Calculated properties

| compound | method | remark | elastic modulus (E) [GPa] | ⟨CN⟩ | mean bond length [Å] | formation energy relative to the pure elements [eV atom⁻¹] | calculated pressure [GPa] |
|---|---|---|---|---|---|---|---|
| non-crystalline Si53B47 (mass density 2.150 g cm⁻³) | r²SCAN+rVV10 | a learned potential made the glass | 138.946 | 4.777 | 2.062 | 0.317 | -4.653 |